Simulation summary

gaseous SbH2(NCO) (name: dihydrido(isocyanato)antimony) was studied in G0W0@ωB97X-D3(BJ)//ωB97X-D3(BJ) (remark: not checked against measurements), where its electron binding energy of occupied level 8, numbered downward from the highest with degenerate levels taken together equals 20.0 eV, its electron binding energy of occupied level 9, numbered downward from the highest with degenerate levels taken together equals 28.6 eV and its electron binding energy of occupied level 10, numbered downward from the highest with degenerate levels taken together equals 33.6 eV.